Calculated properties

Within r2SCAN+rVV10, the reaction TiCl4 → TiCl3* + Cl* on OH-terminated amorphous Al2O3 (7.2 OH nm⁻²) (surface cell area 1.11 nm²) (remark: one patch of a glass that a learned potential made; other bonds change too; the slab has a lower form) is found to have a final-state (FS) bond length of the new Ti–O bond of 2.27 angstrom and a final-state (FS) bond length of the new Cl–Al bond of 2.15 angstrom.
The reaction O-H* + Ti(OiPr)4 → O-Ti(OiPr)3* + iPrOH (first ligand exchange) on hydroxylated (001) surface of anatase TiO2, bearing 4.7 terminal OH groups per square nanometre (1.28 nm² supercell) was studied in r2SCAN+rVV10, where its formed Ti-O bond length in the final state (FS) equals 1.95 angstrom.